First-principles data

- H on S's site in free-standing monolayer 1T-PtS2: r2SCAN+rVV10 + SOC (remark: its spin or shape changed in this method; such values missed their lab check) E(0/1−) - E_VBM 1.51 eV, E_CBM - E(0/1−) 0.51 eV, vacuum-aligned ε(0/-1) -5.09 eV
- InGaZnO₄ (amorphous, quench rate = 3 K/ps), O atom (neighbours Ga at 1.85 Å (which has 4 O), Ga at 2.04 Å (5 O), Ga at 2.19 Å (5 O), In at 2.19 Å (7 O)), quenched sample no. 7, free of defects: DFT (r2SCAN) (remark: not checked against measurements; a learned potential made the glass) initial-state ΔBE(O 1s) vs. the O mean in the defect-free film -0.24 eV
- Al (space group Fm-3m), Y_Al at the 1/2⟨110⟩ edge dislocation, 1/2⟨110⟩(111) slip system, dislocation line along ⟨112⟩, one defect every 9.8 Å along the dislocation: DFT-PBEsol Y nearest-neighbour distance at the dislocation core 3.03 angstrom, net charge of Y at the dislocation core from Löwdin population analysis 0.24 e, distance from the dislocation core center to the most stable site 3.2 angstrom, excess Voronoi volume of its most stable site in the clean dislocation core 5.2 %
- m-HfO₂, interstitial Ru (Ruᵢ), charge +1, spin 1/2, about Ci symmetry, nucleus: O with 4 Hf at 2.15 to 2.28 Å, 2.67 Å from the atom with the most spin, mean of 2 alike: hybrid DFT (HSE06) ¹⁷O A-tensor eigenvalue of smallest magnitude -35.5 MHz, oxygen-17 hyperfine interaction tensor eigenvalue with the middle absolute value -35.7 MHz, ¹⁷O principal hyperfine coupling constant (largest in magnitude) -59.3 MHz, core spin-polarisation contribution to A_iso(¹⁷O) 5.93 MHz